{"compound": "Na₂Si₂O₅ with an amorphous structure", "system": "one Ar atom, at one cell's bottleneck, in a ring of 4 Na, 3 Si and 7 O atoms, centred 0.98 Å from the nearest atom of the undisturbed glass, closest contact Ar to O 2.71 Å", "method": "transition-state theory on r²SCAN+rVV10", "remark": "not checked against measurements; a learned potential made the glass; bonds of the glass change; uncertain by an order of magnitude or more; a real film may be far more permeable", "common logarithm of that cell's permeation coefficient in mol/(m s Pa) for a dilute gas at 25 °C": -41.5, "common logarithm of that cell's permeation coefficient in mol/(m s Pa) for a dilute gas at 200 °C": -31.3, "common logarithm of that cell's permeation coefficient in mol/(m s Pa) for a dilute gas at 400 °C": -26.1}
{"compound": "monoclinic hafnium oxide", "system": "Ti_Hf–Nᵢ, total magnetic moment 0 μB for q = -1 and 1 μB for q = -2, metastable configuration at q = -2", "method": "HISS", "remark": "one charge is never the lowest (negative U); this method missed its lab check", "charge-state transition level (2-/-) referenced to the VBM [eV]": 4.47, "charge-state transition level (2-/-) under the CBM [eV]": 2.10}
{"compound": "the reaction NiCp(NO)* → Ni(cyclo[CCHCHCHCH])(NO)* + H* on Al-terminated Ni2Al3(10-11)", "method": "rev-vdW-DF2", "remark": "this method puts whole depositions too far uphill", "reaction energy relative to isolated adsorbed species, without coadsorbate interactions [eV]": -0.08}
{"compound": "α-cristobalite SiO2(101) with 4.9 single silanols per nm²", "system": "C atom (in C3H9O4Si; bonded to 2 H, O and C) of the adsorbed product of the step O-SiHMe(OEt)* + O3 → O-SiMe(OEt)(OOOH)* (earlier: SiHMe(OEt)2 binds at O-H and loses OEt as EtOH), coverage 0.61 per nm²", "method": "PBEsol ΔSCF on r²SCAN+rVV10 geometries", "remark": "its lab check passed, but had no case like this; the product may have lower forms", "binding energy E_b of the carbon 1s level with respect to the vacuum level of the surface without adsorbates (calibrated to one measured line) [eV]": 292.37}
{"compound": "regular O atom near the interface of amorphous SiO2 on rutile SnO2(101)", "system": "1.9 Å into the amorphous SiO2 from interface 1, total charge +1, reaction: O-H → H on another O, sought towards the channel's middle", "method": "r2SCAN", "remark": "one path at one site in one model; a route with other bond changes is lower; not checked against measurements", "forward activation energy [eV]": 1.08, "reverse activation energy [eV]": 0.32}
{"compound": "thermal ALD of Ni on Ni(111) from Ni(tmeda)Cl2, then Zn(C2H5)2", "system": "doses: 10 Pa for 2 s then 100 Pa for 10 s, with 5 s purges, tmeda: tetramethylethylenediamine", "method": "a mean-field microkinetic model on r²SCAN+rVV10//rev-vdW-DF2 (worse than guessing on published processes)", "remark": "this model missed its lab check; the model has no sink for the precursor's carbon, so any that stays limits growth; the precursor may be bound too weakly, as this method favours another spin; the cycles deposit an excess of the co-reactant's metal, with solid C favoured; the co-reactant alone keeps depositing its own metal", "net Ni growth per cycle at 100 °C [atoms/nm²]": 0.00}
{"compound": "Al(C2H5)3 adsorbed on Al-terminated γ-TiAl(110) precovered with 17.5 Al per nm²", "system": "1.37 nm² cell", "method": "r²SCAN+rVV10//rev-vdW-DF2", "remark": "the same calculation in rev-vdW-DF2 missed its lab check on clean surfaces; the slab's lower magnetic state isn't used", "E_ads (negative if bound) [eV]": -1.19}
{"compound": "CH₃CHNCH₃ adsorbed on θ-CuAl₂(101) (Al/Cu-terminated)", "method": "rev-vdW-DF2", "vibrational zero-point energy change accompanying adsorption [eV]": 0.05, "net Bader charge of the adsorbate [e]": -1.35, "Δφ on adsorption at 1.41 nm² per adsorbate [eV]": -0.27, "highest harmonic wavenumber of the adsorbate [1/cm]": 2988}